Computed values

Formula  Symmetry  System  Theory  Calculated band gap [eV]
ordered ZnSe₀.₂S₀.₈  I4̄m2  -  r2SCAN meta-GGA  2.42
CaCo2O4  P21/m  -  DD-r2SCANH  4.38
BiZn4Sb7O16  P1  -  HSE06 hybrid DFT  3.35
Sb₄Se₄Sr  P3̄m1  -  vdW-DF-cx  0.00
TlAlSe3  Cc  -  an optimally tuned hybrid with spin-orbit coupling  1.67
Mg₃RuY₂  P4/mmm  -  r2SCAN meta-GGA  0.00
Cd₂ClP  I4̄2d  -  DD-r2SCANH with spin-orbit coupling  2.42
pyrite-type P₂Pt  -  spin polarization neglected  r2SCAN meta-GGA  1.31
Co₄Mn₁₉S₁₄  Amm2  -  r2SCAN meta-GGA  0.00
BeO₈P₂Sn  C2  -  DD-RSH-CAM with spin-orbit coupling  7.31
AgBe₂InTe₄  I4̄2m  -  HSE06 hybrid DFT  1.68
AsBeGaTe  Pmn2₁  -  DD-RSH-CAM with spin-orbit coupling  1.70
O₃YZr  C2  -  r2SCAN meta-GGA  0.69
ordered Sn₀.₅Ge₀.₅Se  R3m  -  HSE06+D3  0.39
BeP₂SnTe₂Zn₂  P4̄m2  -  HSE06 hybrid DFT  1.52
MgAl2As2  R-3m  -  HSE06 hybrid DFT  0.14